Relaxed structures from a DFT study of these cases:
- bis(ethylcyclopentadienyl)ruthenium adsorbed on a full inhibitor layer of aniline (bound by aniline → C6H6N* + ½ H2; 3.3 per nm²) on bare Ru(10-10)
- the reaction Ru(EtCp)2 → C14H17Ru* + H* (by C-H scission; Ru(EtCp)2 = bis(ethylcyclopentadienyl)ruthenium) at a full inhibitor layer of aniline (bound by aniline → C6H6N* + ½ H2; 3.3 per nm²) on bare Ru(10-10)
- the reaction [C6H5N]H* + Ru(EtCp)2 → [C6H5N]Ru(EtCp)* + EtCpH (Ru(EtCp)2 = bis(ethylcyclopentadienyl)ruthenium) at a full inhibitor layer of aniline (bound by aniline → C6H6N* + ½ H2; 3.3 per nm²) on bare Ru(10-10)
- the reaction Ru(EtCp)2 → Ru(EtCp)* + EtCp* (Ru(EtCp)2 = bis(ethylcyclopentadienyl)ruthenium) at a full inhibitor layer of aniline (bound by aniline → C6H6N* + ½ H2; 3.3 per nm²) on bare Ru(10-10)
- bis(ethylcyclopentadienyl)ruthenium adsorbed on a full inhibitor layer of aniline (bound by aniline → C6H6N* + ½ H2; 3.3 per nm²), less one molecule per cell, on bare Ru(10-10)
- the reaction Ru(EtCp)2 → C14H17Ru* + H* (by C-H scission; Ru(EtCp)2 = bis(ethylcyclopentadienyl)ruthenium) at a full inhibitor layer of aniline (bound by aniline → C6H6N* + ½ H2; 3.3 per nm²), less one molecule per cell, on bare Ru(10-10)

They can include metastable forms and reference structures, such as a clean host or a free molecule. Learned potentials proposed many of the starting structures, and made any amorphous part.

A slab (C26H30N2Ru65), relaxed in r2SCAN+rVV10 with the first 32 atoms held:
123
Lattice="10.788 0 0 -5.394 8.5036 0 0 0 27.5" pbc="T T F"
Ru 0 1.063 6
Ru 2.697 1.063 6
Ru 5.394 1.063 6
Ru 8.091 1.063 6
Ru -2.697 5.315 6
Ru 0 5.315 6
Ru 2.697 5.315 6
Ru 5.394 5.315 6
Ru -1.349 3.189 6.779
Ru 1.349 3.189 6.779
Ru 4.046 3.189 6.779
Ru 6.743 3.189 6.779
Ru -4.045 7.441 6.779
Ru -1.348 7.441 6.779
Ru 1.349 7.441 6.779
Ru 4.046 7.441 6.779
Ru 1.349 1.063 8.336
Ru 4.045 1.063 8.336
Ru 6.743 1.063 8.336
Ru 9.44 1.063 8.336
Ru -1.349 5.315 8.336
Ru 1.349 5.315 8.336
Ru 4.046 5.315 8.336
Ru 6.743 5.315 8.336
Ru 0 3.189 9.114
Ru 2.697 3.189 9.114
Ru 5.394 3.189 9.114
Ru 8.091 3.189 9.114
Ru -2.697 7.441 9.114
Ru 0 7.441 9.114
Ru 2.697 7.441 9.114
Ru 5.394 7.441 9.114
Ru 0.002 1.073 10.699
Ru 2.689 1.067 10.709
Ru 5.391 1.058 10.699
Ru 8.096 1.064 10.7
Ru -2.697 5.313 10.705
Ru -0.008 5.31 10.714
Ru 2.693 5.308 10.699
Ru 5.389 5.311 10.694
Ru 6.74 3.201 11.446
Ru -4.062 7.435 11.43
Ru -1.332 3.174 11.499
Ru 1.34 3.214 11.5
Ru 4.046 3.214 11.474
Ru -1.361 7.432 11.481
Ru 1.343 7.43 11.474
Ru 4.044 7.439 11.472
Ru 6.677 1.081 12.939
Ru 1.36 1.042 12.957
Ru 9.436 1.016 13.021
Ru 4.045 1.09 12.954
Ru -1.32 5.305 13.006
Ru 4.103 5.344 13.001
Ru 6.829 5.341 12.975
Ru 1.329 5.333 13.068
Ru 8.068 3.13 13.717
Ru 5.413 3.225 13.731
Ru -0.05 7.506 13.698
Ru 2.638 7.492 13.738
Ru -0.015 3.125 13.824
Ru 2.71 3.203 13.822
Ru -2.634 7.414 13.785
Ru 5.48 7.368 13.757
H 2.658 0.646 14.249
N 1.965 5.975 14.988
C 8.846 0.716 15.182
C 4.324 5.38 15.184
C 2.931 5.017 15.322
C 10.234 0.838 15.535
C 7.966 1.856 15.46
C 5.306 4.353 15.537
H 5.052 0.7 15.597
H 4.541 6.373 15.588
C -1.594 7.316 15.618
N -5.185 8.24 15.614
H 3.034 8.247 15.551
H 1.23 6.082 15.685
H 6.967 1.591 15.767
C -0.011 2.139 15.782
C 8.499 3.12 15.844
C 3.455 2.733 15.9
C 4.879 3.03 15.852
C -0.848 3.291 15.882
C 2.525 3.799 15.899
H 6.26 4.716 15.894
H -4.237 8.44 15.93
C -0.494 8.216 16.001
H 0.976 2.109 16.215
H 3.16 1.766 16.291
H 1.537 3.743 16.322
H 7.871 3.785 16.423
H -0.462 4.183 16.35
H 5.527 2.4 16.451
C -1.531 6.273 16.614
H -2.219 5.447 16.656
C 0.228 7.671 17.118
H 6.094 6.29 17.419
C -0.395 6.433 17.488
H 1.104 8.107 17.58
Ru -1.772 8.04 17.839
H 0.82 0.561 18.044
H 0.504 4.593 18.098
H 2.816 2.351 18.401
C 5.594 6.277 18.388
H 4.845 7.072 18.369
H 5.072 5.324 18.497
C 1.728 0.399 18.605
C 0.069 5.489 18.56
C 2.778 1.351 18.803
H 2.026 6.33 18.967
H -0.801 5.129 19.119
C -3.341 7.714 19.332
C 1.105 6.088 19.503
C 6.604 6.489 19.505
C 3.757 0.762 19.649
H -3.524 5.619 19.583
H 4.67 1.228 19.985
H 0.738 7.006 19.965
C -2.08 7.946 19.97
H 1.362 5.382 20.293
H 6.083 6.559 20.468
H -1.564 7.233 20.597

A slab (C26H30N2Ru65), relaxed in r2SCAN+rVV10 with the first 32 atoms held:
123
Lattice="10.788 0 0 -5.394 8.5036 0 0 0 27.5" pbc="T T F"
Ru 0 1.063 6
Ru 2.697 1.063 6
Ru 5.394 1.063 6
Ru 8.091 1.063 6
Ru -2.697 5.315 6
Ru 0 5.315 6
Ru 2.697 5.315 6
Ru 5.394 5.315 6
Ru -1.349 3.189 6.779
Ru 1.349 3.189 6.779
Ru 4.046 3.189 6.779
Ru 6.743 3.189 6.779
Ru -4.045 7.441 6.779
Ru -1.348 7.441 6.779
Ru 1.349 7.441 6.779
Ru 4.046 7.441 6.779
Ru 1.349 1.063 8.336
Ru 4.045 1.063 8.336
Ru 6.743 1.063 8.336
Ru 9.44 1.063 8.336
Ru -1.349 5.315 8.336
Ru 1.349 5.315 8.336
Ru 4.046 5.315 8.336
Ru 6.743 5.315 8.336
Ru 0 3.189 9.114
Ru 2.697 3.189 9.114
Ru 5.394 3.189 9.114
Ru 8.091 3.189 9.114
Ru -2.697 7.441 9.114
Ru 0 7.441 9.114
Ru 2.697 7.441 9.114
Ru 5.394 7.441 9.114
Ru 0.001 1.074 10.7
Ru 2.689 1.068 10.709
Ru 5.392 1.06 10.7
Ru 8.095 1.065 10.7
Ru -2.696 5.312 10.704
Ru -0.007 5.31 10.712
Ru 2.693 5.308 10.699
Ru 5.388 5.311 10.694
Ru 6.739 3.201 11.449
Ru -4.062 7.435 11.426
Ru -1.334 3.173 11.499
Ru 1.342 3.214 11.502
Ru 4.046 3.214 11.478
Ru -1.361 7.433 11.48
Ru 1.344 7.43 11.473
Ru 4.042 7.437 11.471
Ru 6.676 1.083 12.942
Ru 1.36 1.043 12.954
Ru 9.435 1.013 13.021
Ru 4.046 1.094 12.957
Ru -1.323 5.303 13.003
Ru 4.101 5.342 13.003
Ru 6.83 5.339 12.975
Ru 1.327 5.33 13.064
Ru 8.068 3.128 13.724
Ru 5.414 3.231 13.745
Ru 5.481 7.362 13.746
Ru -0.049 7.511 13.695
Ru 2.634 7.488 13.738
Ru -0.019 3.13 13.812
Ru 2.709 3.201 13.833
Ru -2.631 7.418 13.773
H 2.659 0.648 14.251
N 1.951 5.967 14.984
C 8.837 0.699 15.19
C 4.309 5.384 15.19
C 2.918 5.01 15.322
C 10.231 0.819 15.515
C 7.965 1.845 15.464
H 5.029 0.736 15.632
C 5.301 4.372 15.552
H 4.512 6.381 15.586
C -1.547 7.308 15.578
N -5.188 8.219 15.605
H 3.025 8.232 15.562
C -0.008 2.121 15.742
H 1.215 6.076 15.68
H 6.964 1.585 15.77
C 3.463 2.742 15.945
C 4.883 3.048 15.876
C 8.506 3.105 15.854
C -0.84 3.269 15.884
C 2.522 3.795 15.915
H 6.253 4.747 15.907
H -4.236 8.429 15.9
C -0.497 8.242 16.018
H 0.995 2.098 16.131
H 1.535 3.727 16.338
H 3.173 1.781 16.358
H 7.88 3.769 16.437
H -0.44 4.145 16.37
H 5.541 2.426 16.472
H -2.125 5.391 16.537
C -1.463 6.237 16.539
C 0.21 7.7 17.145
H 5.974 6.518 17.447
C -0.368 6.425 17.46
H 1.046 8.164 17.65
H 0.94 0.919 17.768
Ru -1.843 7.942 17.787
H 0.813 4.756 18.055
C 1.692 0.478 18.4
C 0.104 5.461 18.509
C 6.063 6.58 18.534
H 4.275 7.792 18.734
H 3.086 2.191 18.794
H -0.747 4.854 18.835
H 3.986 6.051 18.841
H 6.435 5.61 18.879
C -3.718 7.634 18.877
C 2.815 1.159 18.962
C 4.677 6.851 19.118
H 1.666 6.678 19.403
C 0.785 6.11 19.707
C 3.502 0.236 19.804
C -2.598 7.495 19.758
H 0.11 6.795 20.221
H 4.705 6.917 20.208
H -2.33 6.588 20.282
H 4.392 0.445 20.38
H 1.115 5.351 20.418
